DFT results

According to rev-vdW-DF2//r²SCAN+rVV10, the reaction Ru(C6H6)(chd·H)* + H2 → RuH(C6H6)* + chd·H2 on amorphous SiO2 with 4.1 OH per nm², carrying the product of O-H* + Ru(C6H6)(chd) → O-Ru(C6H6)(chd·H)* (1.45 nm² supercell) (remark: not checked against measurements; a lower path may exist; one patch of a glass that a learned potential made; the precursor's own reaction is doubtful; the reference surface relaxed to a lower form; the slab has a lower form) has a reaction barrier from the adsorbed state of 1.23 eV and a saddle-point energy relative to the isolated reactants of 1.15 eV.